DFT results

Calculations on Ca3Fe2O5 (Immm) with PBEsol (remark: doubtful) yield a bulk modulus of 128 GPa.
With PBEsol, we obtain for Sr$_2$FeO$_2$Cl$_2$ (#139) a bulk modulus of 64 GPa.
Calculations on Co$_2$PbGe$_2$ (#164) with LDA yield a bulk modulus of 130 GPa.
With PBEsol, we obtain for Au6LiAg (Cmmm) (remark: doubtful: it relaxed to a cell whose proportions differ from the given one's by over 8%) a bulk modulus of 145 GPa.
Calculations on Li$_2$AgBiF$_6$ (#146) with PBEsol yield a bulk modulus of 40 GPa.
With GAM, we obtain for Mg2Cd4SeTe5 (P3m1) a bulk modulus of 31 GPa.
As measured, CaO (Fm-3m) has a bulk modulus of 110 GPa (rocksalt (B1), approximate value). With PBEsol, we obtain for B1 CaO a bulk modulus of 116 GPa.
Calculations on Y$_2$In$_3$Ga$_3$N$_8$ (#156) with PET-MAD-S 1.6 (machine-learned potential) yield a bulk modulus of 141 GPa.
Calculations on Ga$_4$SnO$_8$ (#12) with PBEsol yield a bulk modulus of 154 GPa.
With HSE06, we obtain for CsMgN$_3$O$_6$ (#146) a bulk modulus of 28 GPa.
Calculations on Cu$_2$GeS$_3$ (#157) with PET-MAD-S 1.6 (machine-learned potential) yield a bulk modulus of 73 GPa.
With PBEsol, we obtain for HfPtPdZn (#119) a bulk modulus of 189 GPa.
Calculations on Na2PdH6 (Fm-3m) with PET-MAD-S 1.6 (machine-learned potential) yield a bulk modulus of 22 GPa.
With PBEsol, we obtain for Mg2HfZrPt4 (P4/mmm) a bulk modulus of 169 GPa.
With GFN1-xTB (tight binding), we obtain for TiWS$_2$Se$_2$ (#8) (remark: doubtful: it relaxed to a cell whose proportions differ from the given one's by over 8%) a bulk modulus of 49 GPa.
With vdW-DF3-opt1, we obtain for MnAl5 (P-62m) a bulk modulus of 117 GPa.